| compound | space group | case | method | remark | result |
|---|---|---|---|---|---|
| antimonselite (antimony(III) selenide) | - | Hf dopant on a Sb site, substitutional on Wyckoff letter c (multiplicity 4), selenium coordination number 5, mean neighbour distance 2.84 Å | r2SCAN+rVV10 | - | Bader charge of the Hf atom (defect charge +1) 2.09 e; Bader charge of the Hf atom (defect charge -1) 2.06 e |
| Al8SbAs7 | F-43m, #216 | Hf dopant on an Al site, ordered alloy, 16e site, 4 As neighbours at a mean 2.48 Å | r²SCAN | - | Bader charge of the Hf atom (defect charge +1) 1.87 e |
| chlorinated monoclinic HfO2(-111), with 9.2 Cl per nm² | - | top Hf atom (originally bonded to 4 O and 3 Cl) carrying 2 OiPr (the surface has 2 Cl fewer), 1.31 nm² cell | r2SCAN+rVV10 | includes the strain of a crowded layer | Bader charge of the Hf atom 2.59 e; total Bader charge of the ligands -1.12 e; outward displacement of the Hf atom 2.53 Å; length of the Hf atom's shortest bond to the surface 2.11 Å; number of the Hf atom's remaining bonds to the surface 3 |